{"compound": "TeO2", "space_group": "Fdd2, no. 43", "method": "DFT-PBEsol", "hole effective mass (harmonic mean over directions) [m₀]": 1.997}
{"compound": "Ag3TlZrS4", "space_group": "P-43m, no. 215", "method": "LAK", "hole effective mass (harmonic mean over directions) [m₀]": 0.861}
{"compound": "9R-BaGeO3", "method": "DFT (LDA)", "hole effective mass (harmonic mean over directions) [m₀]": 1.726}
{"compound": "N", "space_group": "P-1, no. 2", "system": "-0.75% uniaxial strain along [010]", "method": "rev-vdW-DF2", "remark": "doubtful", "hole effective mass (harmonic mean over directions) [m₀]": 5.018}
{"compound": "LiF2H", "space_group": "R-3m, no. 166", "method": "DFT-r2SCAN", "hole effective mass (harmonic mean over directions) [m₀]": 3.762}
{"compound": "Mn3WO6", "space_group": "R-3, no. 148", "system": "-0.5% uniaxial strain along [11-20]", "method": "DFT-r2SCAN", "remark": "not the ground state; doubtful", "hole effective mass (harmonic mean over directions) [m₀]": 2.341}
{"compound": "Pb3MgTeSSe2", "space_group": "C2/m, no. 12", "method": "DFT-PBEsol", "hole effective mass (harmonic mean over directions) [m₀]": 0.456}
{"compound": "ZnTe", "space_group": "P6422", "system": "-1.2% biaxial strain in the (11-20) plane", "method": "DFT-PBEsol", "hole effective mass (harmonic mean over directions) [m₀]": 0.099, "energy relative to the unstrained structure [meV/atom]": 2.559, "mean in-plane stress σ_∥ (positive = tensile) [GPa]": -1.270, "measured": "unstrained ZnTe (F-43m): hole mass 0.65 m_e (298 K)"}
{"compound": "Al8PAs3Sb4", "space_group": "C2", "method": "optB88-vdW", "hole effective mass (harmonic mean over directions) [m₀]": 0.261}
{"compound": "C10H14O4Pt", "space_group": "P-1, no. 2", "system": "at 4 GPa", "method": "HSE06+D3(BJ)", "remark": "doubtful", "hole effective mass (harmonic mean over directions) [m₀]": 1.272}
{"compound": "tetragonal YNbO4", "system": "+2% biaxial strain in the (001) plane", "method": "vdW-DF3-opt2", "remark": "doubtful", "hole effective mass (harmonic mean over directions) [m₀]": 2.132}
{"compound": "ecandrewsite (ZnTiO3)", "system": "+1% uniaxial strain along [0001], other dimensions held", "method": "DFT-r2SCAN", "hole effective mass (harmonic mean over directions) [m₀]": 1.437, "energy relative to the unstrained structure [meV/atom]": 0.798, "uniaxial stress (tension positive) [GPa]": 2.694}
{"compound": "Pb5HgS6", "space_group": "C2/m, no. 12", "system": "+1.6% biaxial strain in the (001) plane", "method": "DFT-HSE06", "remark": "doubtful", "hole effective mass (harmonic mean over directions) [m₀]": 0.450}
{"compound": "high-pressure clinoenstatite (MgSiO3)", "space_group": "C2/c", "method": "DFT-PBEsol", "remark": "doubtful", "hole effective mass (harmonic mean over directions) [m₀]": 2.559}
{"compound": "CaNaAuGeS4", "space_group": "C2, no. 5", "system": "-1.5% biaxial strain in the (010) plane", "method": "GLLB-SC", "hole effective mass (harmonic mean over directions) [m₀]": 1.049}
{"compound": "Ba2Zn2PSbO", "space_group": "Cm, no. 8", "system": "on the lattice of Ba2Zn2PAsO", "method": "DFT (LDA)", "remark": "doubtful: the gap is so narrow that the bands may be inverted", "hole effective mass (harmonic mean over directions) [m₀]": 0.204}
{"compound": "Ca6As3P", "space_group": "Cm, no. 8", "system": "on the lattice of Sr6As3P", "method": "DFT (LDA)", "hole effective mass (harmonic mean over directions) [m₀]": 0.293}
{"compound": "Sb8Se5STe6", "space_group": "Cm", "system": "+3% uniaxial strain along [100]", "method": "rev-vdW-DF2", "hole effective mass (harmonic mean over directions) [m₀]": 0.408, "energy relative to the unstrained structure [meV/atom]": 2.132, "uniaxial stress (tension positive) [GPa]": 0.759}
{"compound": "MgHg2Zn3Te6", "space_group": "P3m1, no. 156", "system": "-2.4% biaxial strain in the (10-10) plane", "method": "DFT-PBEsol", "hole effective mass (harmonic mean over directions) [m₀]": 0.126, "energy relative to the unstrained structure [meV/atom]": 8.514, "mean in-plane stress σ_∥ (positive = tensile) [GPa]": -1.798}
{"compound": "InB2N3", "space_group": "P63/m", "method": "optB88-vdW", "hole effective mass (harmonic mean over directions) [m₀]": 1.664}
{"compound": "BaPbZr2O6", "space_group": "Amm2", "system": "on the lattice of BaPbTi2O6", "method": "DFT-PBEsol", "hole effective mass (harmonic mean over directions) [m₀]": 0.773}
{"compound": "Ge4Se3Te", "space_group": "Pm, no. 6", "system": "-1.6% uniaxial strain along [010]", "method": "rSCAN", "hole effective mass (harmonic mean over directions) [m₀]": 0.402}
{"compound": "Sb4SSeTe4", "system": "atomically thin sheet, +2% uniaxial strain along a shortest lattice vector, other dimensions held", "method": "DFT-r2SCAN", "hole effective mass (harmonic mean over directions) [m₀]": 0.305, "energy relative to the unstrained structure [meV/atom]": 2.384, "uniaxial stress (tension positive) [N/m]": 1.253}
{"compound": "BAl4As4Sb", "space_group": "I-4m2, no. 119", "method": "SCAN", "hole effective mass (harmonic mean over directions) [m₀]": 0.368}
{"compound": "HgCd2SSe2", "space_group": "Cm", "method": "SCAN", "hole effective mass (harmonic mean over directions) [m₀]": 0.142}
{"compound": "CdNi2Br6", "space_group": "P-31m, no. 162", "method": "DFT (LDA)", "remark": "doubtful", "hole effective mass (harmonic mean over directions) [m₀]": 0.866}
{"compound": "Ga4Al3P4As3", "space_group": "R3m", "method": "DFT-r2SCAN", "hole effective mass (harmonic mean over directions) [m₀]": 0.272}
{"compound": "Rb2SnH5F", "space_group": "I4mm", "method": "DFT-r2SCAN", "hole effective mass (harmonic mean over directions) [m₀]": 1.106, "G_VRH [GPa]": 7.41, "VRH-averaged elastic modulus E [GPa]": 19.22, "elastic modulus C11 [GPa]": 28.11, "elastic modulus C12 [GPa]": 10.82}
{"compound": "MgAs4O8", "space_group": "P-1", "method": "DFT-r2SCAN", "remark": "doubtful", "hole effective mass (harmonic mean over directions) [m₀]": 1.523}
{"compound": "CaTiCl6", "space_group": "R-3, no. 148", "method": "DFT (LDA)", "hole effective mass (harmonic mean over directions) [m₀]": 0.945, "G_VRH [GPa]": 15.19, "VRH-averaged elastic modulus E [GPa]": 38.98, "elastic modulus C11 [GPa]": 50.05, "elastic modulus C12 [GPa]": 15.36}
{"compound": "C3H20N4O10", "space_group": "Fmm2, no. 42", "method": "rVV10", "remark": "doubtful", "hole effective mass (harmonic mean over directions) [m₀]": 6.422}
{"compound": "ZnPb4Se4Te", "space_group": "I4mm", "method": "DFT-PBEsol", "remark": "doubtful", "hole effective mass (harmonic mean over directions) [m₀]": 0.332}